Calculated properties

WTiB2 (#26)
functional: DFT-HSE06
remark: doubtful: it includes the strain energy of another functional's geometry
formation energy: -0.86 eV per atom

Bi2Sb2Te3 (11-20) surface (#166), 6.6 Å thick film
functional: DFT-PBEsol
work function: 4.40 eV

CsCl-type AuSc, substitutional hafnium impurity at the scandium site, sublattice concentration 1/16
functional: DFT-PBEsol
density of states within about 0.4 eV of the Fermi level: 0.852 states/eV per atom

Ni2ScGe2 (#139)
functional: DFT-PBEsol
density of states within about 0.2 eV of the Fermi level: 0.765 states/eV per atom

At2Br (#5)
functional: r2SCAN+D3(BJ)
remark: doubtful
hole mass (harmonic mean over directions): 1.415 m_e

In4PAsBi2 (#38)
functional: optPBE-vdW
calculated band gap: 0.00 eV

SnSr3Ge2F18 (#71)
functional: WC
remark: doubtful: it includes the strain energy of another functional's geometry
formation energy: -3.02 eV per atom

NaKTeBr6 (#149)
functional: r2SCAN+rVV10
calculated smallest direct gap: 2.772 eV

Ga7N2P5 (#119)
functional: DFT-PBEsol
elastic constant C13: 74.50 GPa
elastic constant C33: 147.8 GPa
elastic constant C44: 73.02 GPa
Poisson's ratio (Hill average): 0.258
Vickers hardness (empirical estimate): 8.917 GPa

RbO8 (#123), neutral hydrogen at an interstitial site, 36 atoms per supercell
functional: r2SCAN+D4
density of states within about 0.4 eV of the Fermi level: 0.457 states/eV per atom

ZnFe4Ta (#216), neutral tantalum vacancy defect, 24 atoms per supercell
functional: OFR2
density of states within about 0.4 eV of the Fermi level: 0.749 states/eV per atom
spin polarisation near the Fermi level: -13.18 %
net spin moment of the cell: 28.42 μB
largest spin moment on one atom: 1.986 μB

GaPd2MgSr (#119)
functional: HISS+SOC
density of states within about 0.2 eV of the Fermi level: 0.382 states/eV per atom

AuCrF6 (#148), neutral chromium vacancy defect, 32 atoms per supercell, pure elements as reference
functional: DFT-HSE06
remark: doubtful: it includes the strain energy of another functional's geometry
formation energy: 11.13 eV

Pb4TeSe3 (C2/m)
functional: DFT-PBEsol
density: 8.262 g/cm³
mean distance to the nearest neighbour: 3.083 Å
lattice constant a: 14.78 Å
lattice constant b: 8.547 Å
lattice constant c: 10.59 Å
β of the conventional cell: 134.2 °

Cu3AsS4 (#121), substitutional oxygen impurity at the sulfur site, sublattice concentration 1/16
functional: DFT-HSE06
remark: doubtful: it includes the strain energy of another functional's geometry
substitution energy: -0.65 eV

Ag5Zr (100) surface (#12), 13.1 Å thick film
functional: EAM (force field)
surface energy: 1.09 J/m²